DFT results

We ran transition-state theory on optB88-vdW//r2SCAN+rVV10 on the reaction SiMe2(nOct)(NMe2) → C12H28NSi* + H* (by C-H scission, with the H going to the surface's N; SiMe2(nOct)(NMe2) = (dimethylamino)dimethyl(octyl)silane) on pristine (100) surface of TiN (1.78 nm² periodic slab, gas held at 10 Pa) (remark: r2SCAN+rVV10 missed its lab check on sticking probabilities; crowded by its periodic images; with estimated vibrations) and found that its log10 k_fwd (k_fwd in s⁻¹, adsorbed reactant) at 250 °C is 1.5. We ran transition-state theory on optB88-vdW//r2SCAN+rVV10 on the reaction Hf(MeCp)2Me(OMe) → Hf(MeCp)2Me* + OMe* (Hf(MeCp)2Me(OMe) = methoxo(methyl)bis(methylcyclopentadienyl)hafnium) on (2×2)-O/Ru(0001) with 1/4 ML of O at hcp sites (1.01 nm² periodic slab, gas held at 10 Pa) (remark: r2SCAN+rVV10 missed its lab check on sticking probabilities; a lower path may exist; crowded by its periodic images; with estimated vibrations) and found that its log10 k_fwd (k_fwd in s⁻¹, adsorbed reactant) at 250 °C is 7.4.